First-principles data

compound & symmetry & case & theory & remark & result \\
\hline
V$_{2}$Li$_{2}$SeS$_{5}$ & P1, #1 & - & DFT (r2SCAN) & - & formation energy from the elements -0.93 eV per atom \\
AlAgHg$_{2}$S$_{4}$ & I$\bar{4}$2m, #121 & - & DFT-PBEsol & without LO-TO splitting & highest-frequency Γ mode without LO–TO splitting 416 1/cm \\
CrVB$_{2}$ & Amm2, #38 & at 10 GPa & HSE12s & - & volume 8.1 Å3/atom \\
MgCd$_{4}$Se$_{2}$Te$_{3}$ & Imm2, #44 & - & DFT-PBEsol & - & elastic Debye temperature θ$_{D}$ 170.4 K; direction-averaged hole mass m$_{h}$ (harmonic mean) 0.212 m_0 \\
HfAl2 & Cmmm & - & DFT-PBEsol & - & electronic DOS in a window of about ±0.2 eV centered on the Fermi energy 0.325 states/eV per atom; modulus of rigidity (Hill average) 82.84 GPa; isotropic Young's modulus in the Voigt–Reuss–Hill (VRH) scheme 200.0 GPa; VRH Poisson's ratio 0.207; polycrystalline longitudinal elastic wave velocity v$_{l}$ 5.486 km s⁻¹; S-wave velocity of the polycrystalline material 3.335 km s⁻¹ \\
Mg2Zn2STe3 & Pmm2 & +3% uniaxial strain along [100], other dimensions held & DFT-PBEsol & doubtful & static dielectric constant ε$_{0}$ 10.6 \\
Li2RuBr6 & R-3 & - & r2SCAN+rVV10 & - & formation energy from the elements -1.18 eV per atom \\
TaTlF$_{6}$ & R$\bar{3}$m, #166 & - & DFT (r2SCAN) & - & volume 16.9 Å3/atom \\